First-principles data

crystal & symmetry & case & theory & remark & effective mass of electrons [m0] & measured \\
\hline
HgBr & I4/mmm & -0.8% uniaxial strain along [100] & rev-vdW-DF2 & - & 0.32 & - \\
Ga2Ca3N4 & C2/c, No. 15 & on the lattice of Ca3Al2N4 & GGA-PBE & - & 0.26 & - \\
α-quartz SiO2 & P3221 & +1.5% biaxial strain in the (11-20) plane & GGA-PBEsol & - & 0.51 & SiO2 (amorphous): electron mass = 0.5 m_e (film, tunnelling effective mass, thermally grown thin oxide, Fowler-Nordheim tunnelling) \\
TiMg2GeO6 & R3, No. 146 & +1% biaxial strain in the (0001) plane, other dimensions held & BLYP & - & 1.26 & - \\
ordered AlAs0.5Sb0.5 & F-43m, No. 216 & - & r2SCAN+D3(BJ) & - & 0.14 & - \\
ordered Hf0.5Ti0.5O2 & P2_1, No. 4 & +0.5% uniaxial strain along [100] & GGA-PBEsol & doubtful & 2.28 & - \\
ordered In0.25Ga0.75S & P3m1, No. 156 & - & PBE+D3(BJ) & - & 0.18 & - \\
AlN & F-43m, No. 216 & +1% biaxial strain in the (111) plane & WC & - & 0.36 & - \\